First-principles data

imidazole adsorbed on α-cristobalite SiO2(101) with 4.9 single silanols per nm², coverage 0.61 per nm², intact
functional: r2SCAN+rVV10
shortest donor-H-to-acceptor distance in O-H···N hydrogen bonds from the surface: 1.59 Å
largest change in d(C–N) from the free to the adsorbed molecule: -0.015 Å
largest change in d(N–H) from the free to the adsorbed molecule: 0.011 Å

WCl₆ adsorption complex on OH-covered amorphous Al₂O₃, with 7.2 OH groups/nm², molecular adsorption, coverage 0.90 nm⁻²
functional: r2SCAN+rVV10
remark: one small patch, and a learned potential made the glass; the surface is metastable, as it has a lower form; a bond of the surface opens
shortest donor-H-to-acceptor distance in O-H···Cl hydrogen bonds from the surface: 2.50 Å
largest change in d(W–Cl) from the free to the adsorbed molecule: 0.033 Å

tBuCOOH adsorbed on β-Si3N4(0001) with 6.0 NH2 and 6.0 NH per nm², molecular adsorption, coverage 0.67 nm⁻²
functional: r2SCAN+rVV10
shortest donor-H-to-acceptor distance in O-H···N hydrogen bonds from the adsorbate: 1.58 Å
largest change in d(O–H) from the free to the adsorbed molecule: 0.077 Å
largest change in d(C–O) from the free to the adsorbed molecule: -0.035 Å

adsorbed WCl₅ on the NH-terminated TiN(111) surface, with NH groups occupying all of the next N positions, molecular adsorption, coverage 1.08 nm⁻²
functional: r2SCAN+rVV10
remark: an idealized termination
shortest donor-H-to-acceptor distance in N-H···Cl hydrogen bonds from the surface: 2.45 Å
largest change in d(W–Cl) from the free to the adsorbed molecule: 0.078 Å

NEt3 adsorbed on Si(100)-(2×1), with one OH and one H on each dimer, and every OH on the same side of the row, molecular adsorption, coverage 0.85 nm⁻²
functional: r2SCAN+rVV10
shortest donor-H-to-acceptor distance in O-H···N hydrogen bonds from the surface: 1.52 Å
largest change in d(C–N) from the free to the adsorbed molecule: 0.016 Å
largest change in d(C–H) from the free to the adsorbed molecule: -0.015 Å

MoF6 adsorbed on 4H-SiC(0001), with one OH on each top Si atom, coverage 1.02 per nm², intact
functional: r2SCAN+rVV10
remark: the gap nearly closes, so it's sensitive to the cell and method; an idealized termination
shortest donor-H-to-acceptor distance in O-H···F hydrogen bonds from the surface: 2.16 Å
largest change in d(Mo–F) from the free to the adsorbed molecule: 0.013 Å